1. rhombohedral KNbO3 in R3m, +1.6% biaxial strain in the (0001) plane, other dimensions held: WC hole effective mass (harmonic mean over directions) 1.755 m_e
2. AlB7N8 in Pmm2: r2SCAN+D4 (remark: doubtful) hole effective mass (harmonic mean over directions) 1.272 m_e
3. Pb3ZrSn2O9 in P4mm: rev-vdW-DF2 hole effective mass (harmonic mean over directions) 1.465 m_e
4. AlB$_5$N$_6$ in R32, No. 155, uniaxial strain ε = +0.8% along [11-20]: PBE+D3(BJ) hole effective mass (harmonic mean over directions) 1.003 m_e, total energy per atom referenced to zero strain 1.201 meV atom⁻¹, longitudinal stress in uniaxial tension (+) or compression (−) 5.263 GPa
5. dolomite (MgCaC$_2$O$_6$): DFT (r2SCAN) (remark: doubtful) hole effective mass (harmonic mean over directions) 4.125 m_e
6. GaAsP$_2$Se$_6$ in R3, No. 146: rVV10 hole effective mass (harmonic mean over directions) 0.557 m_e, Hill shear modulus 6.87 GPa, VRH-averaged elastic modulus E 18.81 GPa, C$_{11}$ 49.32 GPa, C$_{12}$ 34.29 GPa
7. indium gallium zinc oxide (InGaZnO$_4$) in R3m, No. 160: DFT (PBE) (remark: doubtful) hole effective mass (harmonic mean over directions) 1.009 m_e
8. tin magnesium zinc oxide (Sn$_6$MgZnO$_8$), two-dimensional crystal: DFT (PBEsol) (remark: doubtful) hole effective mass (harmonic mean over directions) 5.718 m_e
9. β-SiBr$_4$: DFT-LDA hole effective mass (harmonic mean over directions) 2.882 m_e
10. Ir2Cl3Br3 in Pm: PBE+D3(BJ) hole effective mass (harmonic mean over directions) 2.608 m_e
11. lutetium tantalum oxide (LuTaO$_4$) in Pc, No. 7: DFT (PBEsol) hole effective mass (harmonic mean over directions) 2.453 m_e, Hill shear modulus 69.89 GPa, VRH-averaged elastic modulus E 183.2 GPa, Poisson's ratio ν$_H$ in the Hill approximation 0.310, v$_L$ (polycrystal) 5.132 km/s
12. InGa5N6 in R3: DFT (PBEsol) hole effective mass (harmonic mean over directions) 0.387 m_e
13. SnSi$_4$Ge$_5$ in I-4, No. 82, +1.6% strain along [001], no Poisson relaxation: GLLB-SC hole effective mass (harmonic mean over directions) 0.138 m_e
14. magnesium cadmium sulfide (MgCd$_2$S$_3$) in P6$_3$mc, No. 186, -1% (10-10) biaxial strain: DFT-LDA hole effective mass (harmonic mean over directions) 0.392 m_e, total energy per atom referenced to zero strain 1.410 meV atom⁻¹, average in-plane stress (σ$_{xx}$ + σ$_{yy}$)/2 (tensile > 0) -0.850 GPa
15. cesium silver oxide (CsAgO) in I4/mmm, No. 139, lattice parameters set to RbAgO values: DFT (r2SCAN) hole effective mass (harmonic mean over directions) 1.811 m_e
16. rock-salt RbH, +0.75% (001) biaxial strain: DFT (PBEsol) hole effective mass (harmonic mean over directions) 0.830 m_e, total energy per atom referenced to zero strain 0.066 meV atom⁻¹, average in-plane stress (σ$_{xx}$ + σ$_{yy}$)/2 (tensile > 0) 0.237 GPa
17. ZrBa$_2$GeO$_6$ in Amm2, No. 38: DFT-LDA hole effective mass (harmonic mean over directions) 1.415 m_e
18. monoclinic Ga2S3 in Cc: DFT (PBE) hole effective mass (harmonic mean over directions) 0.627 m_e
19. ScFeTa2O8 in Imm2: DFT (PBE) (remark: doubtful) hole effective mass (harmonic mean over directions) 1.025 m_e
20. Cu$_2$MgSiSe$_4$ in Pmn2$_1$, No. 31, uniaxial strain ε = -3% along [100]: DFT (PBEsol) hole effective mass (harmonic mean over directions) 0.373 m_e, total energy per atom referenced to zero strain 4.168 meV atom⁻¹, longitudinal stress in uniaxial tension (+) or compression (−) -1.992 GPa
21. lead lanthanum aluminum oxide (PbLaAlO$_4$) in I4mm, No. 107: DFT (r2SCAN) hole effective mass (harmonic mean over directions) 0.644 m_e
22. strontium hafnium titanium oxide (Sr$_2$HfTiO$_6$) in P4/mmm, No. 123, uniaxial strain ε = -3% along [100]: DFT (PBE) (remark: doubtful) hole effective mass (harmonic mean over directions) 1.220 m_e
23. SnSi$_4$C$_5$ in Imm2, No. 44, +1% (001) biaxial strain: DFT-LDA hole effective mass (harmonic mean over directions) 0.603 m_e
24. scandium aluminum nitride (Sc$_3$AlN$_4$) in Cmmm, No. 65: DFT (PBE) (remark: doubtful: the gap is so narrow that the bands may be inverted) hole effective mass (harmonic mean over directions) 0.315 m_e